Formula	Space group	Method	Volume per atom [Å³ per atom]
rhombohedral Al2Ti2HfN5	#166	PET-OMat-S (machine-learned potential)	9.7